Calculated properties

Formula	Space group	System	Method	Remark	Result
Mn$_{3}$V$_{9}$Si$_{4}$	Pm$\bar{3}$m	-	DFT-r2SCAN	doubtful	average volume per atom 12.5 Å3/atom
HfPt2S3Se3	P3m1	Sb substituting for Se (site 2 of 3), 1 in 12	r2SCAN+D3(BJ)	-	lattice parameter a 3.639 Å; cell parameter along the c axis 16.32 Å; average distance from the dopant site to its 3 nearest neighbors 2.903 Å; per-atom volume change ΔV/V$_{0}$ -0.896 %
ZrNbSn2S8	Pm	Bi substituting for Sn (site 2 of 2), 1 in 8	rVV10	-	substitutional energy 0.28 eV
Ca$_{3}$Mg$_{8}$La	R3m	Cu atom occupying a Mg lattice site (Cu$_{\mathrm{Mg}}$) (site 1 of 4), 1 of 32 replaced	DFT-PBEsol	-	DOS near E$_{F}$ (about ±0.4 eV) 0.748 states/eV per atom
SnSiO4	Pc	-	DFT-r2SCAN	-	average volume per atom 17.5 Å3/atom
Co$_{4}$Zn (101)	I4/m	8.9 Å slab	DFT-HSE06	doubtful: it includes the strain energy of another functional's geometry	surface energy 1.80 J m⁻²
Ti$_{2}$Sn$_{3}$Se$_{10}$	C2/m	-	HSE12	-	DOS near E$_{F}$ (about ±0.4 eV) 0.142 states/eV per atom
Mg$_{3}$Cd$_{3}$STe$_{5}$	P3m1	neutral vacancy on the Cd sublattice (V$_{\mathrm{Cd}}$) (next to 3 S and 1 Te), 48-atom supercell	DFT-PBEsol	doubtful: the moment doesn't fit the electron count, so bands are partly filled on this k-mesh	theoretical largest energy gap near the Fermi level 1.262 eV; theoretical E$_{LUMO}$ − E$_{HOMO}$ 0.000 eV
Ir$_{3}$Rh	-	(111)-oriented slab, approx. thickness 9 Å, Co instead of the outermost Rh	DFT-HSE06	-	DOS near E$_{F}$ (about ±0.2 eV) 0.800 states/eV per atom; spin polarisation near the Fermi level 2.73 %; highest spin moment of any atom 2.431 Bohr magnetons
InGa$_{5}$Se$_{2}$S$_{4}$	Cm	free-standing 2D crystal, thickness of 2 layers	r2SCAN+D3(BJ)	-	orientationally averaged effective hole mass (harmonic average) 5.541 mₑ
Pd$_{5}$Au$_{4}$Ag$_{2}$ (010)	P$\bar{1}$	14.5 Å slab	HSEsol	-	WF 5.13 eV
Fr$_{4}$RbBr$_{5}$ (010)	Immm	7.3 Å slab	DFT-HSE06	-	E$_{vac}$ − E$_{CBM}$ 1.31 eV
Ti$_{4}$CoNiAl$_{5}$	Pm	-	rVV10	-	enthalpy of formation -0.41 eV/atom
ordered Cd$_{0.25}$Zn$_{0.75}$S	R3m	neutral vacancy on the Zn sublattice (V$_{\mathrm{Zn}}$) (site 1 of 3), 32 atoms per supercell, pure elements as reference	vdW-DF3-opt2	doubtful: it includes the strain energy of another functional's geometry	E$_{f}$ 3.81 eV
6R-tantalum disulphide	R3m	Fe atom occupying a Ta lattice site (Fe$_{\mathrm{Ta}}$) (site 1 of 2), 1 of 8 replaced	DFT-HSE06	-	DOS near E$_{F}$ (about ±0.4 eV) 0.319 states/eV per atom
platinum (Pt)	-	substitutional Fe impurity (Fe$_{\mathrm{Pt}}$), 1 of 27 replaced	DFT-PBEsol	doubtful	substitutional energy -0.88 eV
cation-ordered rocksalt trilithium niobate	-	N atom occupying an O lattice site (N$_{\mathrm{O}}$) (next to 3 Li and 3 Nb), 1 of 16 replaced	DFT-HSE06	-	lattice parameter a 8.410 Å; average distance from the dopant site to its 6 nearest neighbors 2.294 Å; per-atom volume change ΔV/V$_{0}$ 0.902 %
TaNiSi	R-3m	-	r2SCAN+rVV10	-	average volume per atom 14.9 Å3/atom
MoPt$_{2}$SiGe$_{2}$	Pmc2$_{1}$	-	PET-OMAD-S (machine-learned potential)	-	enthalpy of formation -0.52 eV/atom
Ta$_{3}$Ti$_{2}$C$_{5}$	R$\bar{3}$m	neutral antisite Ta on the Ti sublattice (Ta$_{\mathrm{Ti}}$), 40-atom supercell	DFT-HSE06	-	DOS near E$_{F}$ (about ±0.4 eV) 0.242 states/eV per atom
W$_{7}$Cr$_{6}$ (10$\bar{1}$1)	R$\bar{3}$m	4.1 Å slab	HISS	-	magnetic moment per atom 1.47 Bohr magnetons per atom
WTiO$_{4}$ (001)	P2$_{1}$	5.1 Å slab	DFT-r2SCAN	-	mean nearest-neighbour (NN) spacing 1.869 Å; distance between the top and bottom atomic planes of the slab 6.241 Å; shortest interatomic distance 1.686 Å
Ag$_{3}$Cu	P$\bar{6}$m2	-	PET-OMAD-S (machine-learned potential)	-	enthalpy of formation 0.08 eV/atom
MgY2SiO6	R-3	neutral Si vacancy, 40-atom cell	DFT-HSE06	-	theoretical largest energy gap near the Fermi level 4.777 eV; theoretical E$_{LUMO}$ − E$_{HOMO}$ 0.000 eV; M$_{tot}$ per cell 4 Bohr magnetons; highest spin moment of any atom 0.575 Bohr magnetons
MgScAu$_{2}$	P6$_{3}$/mmc	-	PET-OMAD-S (machine-learned potential)	-	Voigt–Reuss–Hill shear modulus 39.29 GPa; Hill Young's modulus E$_{H}$ 104.8 GPa; single-crystal elastic constant C11 159.8 GPa; single-crystal elastic constant C12 74.54 GPa; single-crystal elastic constant C13 68.72 GPa; single-crystal elastic constant C33 204.3 GPa
Mn$_{2}$IrRh$_{2}$PtAl$_{2}$	P$\bar{4}$m2	-	N12	-	DOS near E$_{F}$ (about ±0.4 eV) 0.384 states/eV per atom; spin polarisation near the Fermi level 33.15 %; highest spin moment of any atom 3.493 Bohr magnetons
Y$_{5}$Ga$_{2}$Sn	Fmmm	neutral vacancy on the Y sublattice (V$_{\mathrm{Y}}$) (3-fold site), 32-atom supercell	r2SCAN+SOC	-	DOS near E$_{F}$ (about ±0.4 eV) 0.786 states/eV per atom
Hf$_{2}$Ti$_{2}$SnS$_{10}$	-	free-standing 2D crystal	HISS	-	E$_{vac}$ − E$_{CBM}$ 5.43 eV
ZrTaC2	P4/nmm	(100) surface, 4.8 Å film	MS1	-	WF 3.49 eV
aluminum orthoniobate (AlNbO$_{4}$)	P2$_{1}$2$_{1}$2	-	HSEsol	-	theoretical direct band gap 4.138 eV
CaCoCuGe$_{2}$	I$\bar{4}$m2	neutral antisite Ge on the Cu sublattice (Ge$_{\mathrm{Cu}}$), 25-atom supercell	vdW-DF-cx	doubtful	M$_{tot}$ per cell 0.690 Bohr magnetons
Bi$_{4}$Sb$_{2}$Se$_{3}$Te$_{6}$	P3m1	neutral antisite Sb on the Bi sublattice (Sb$_{\mathrm{Bi}}$) (site 2 of 4), 45 atoms per supercell, pure elements as reference	r2SCAN+D3(BJ)	-	E$_{f}$ 0.36 eV